CuFeRh2O5 (copper iron rhodium oxide) [R3m, No. 160] by r2SCAN+U → E(lowest collinear) − E(spin spiral) 19.1 meV per magnetic atom, modulation period of the spiral spin structure 10 Å, deviation from collinearity of the nearest mutually rotated spins in the spin spiral 60 degrees, spin-spiral twist rate q 377 ° per nm
K2Ba4Hf4RuOsO18 [P2/m] by r2SCAN → E(lowest collinear) − E(spin spiral) 4.5 meV per magnetic atom, spin-spiral twist rate q 186 ° per nm, modulation period of the spiral spin structure 19 Å, deviation from collinearity of the nearest mutually rotated spins in the spin spiral 72 degrees
Gd2W2O9 [P21/c] by r2SCAN → E(lowest collinear) − E(spin spiral) 0.0 meV per magnetic atom, deviation from collinearity of the nearest mutually rotated spins in the spin spiral 0.00 degrees, spin-spiral twist rate q 0 ° per nm
Ba4Ni2ScRuO12 [R3m, No. 160] by r2SCAN+U → E(lowest collinear) − E(spin spiral) 1.4 meV per magnetic atom, spin-spiral twist rate q 209 ° per nm, modulation period of the spiral spin structure 17 Å, deviation from collinearity of the nearest mutually rotated spins in the spin spiral 60 degrees